Calculated properties

## Ti2ZrMoSe8 (C2/m)
DFT-HSE06 results
remark: doubtful: it includes the strain energy of another functional's geometry
formation energy: -1.11 eV/atom

## Hg3TeSe2 (#6)
MS-B86bl results
remark: doubtful: it includes the strain energy of another functional's geometry
formation energy: -0.18 eV/atom

## AgCd2AlTe4 (#121)
PET-MAD-S 1.6+D3(BJ) (machine-learned potential) results
formation energy: -0.48 eV/atom

## Pd4Cu5 (#71)
DFT-PBEsol results
formation energy: -0.08 eV/atom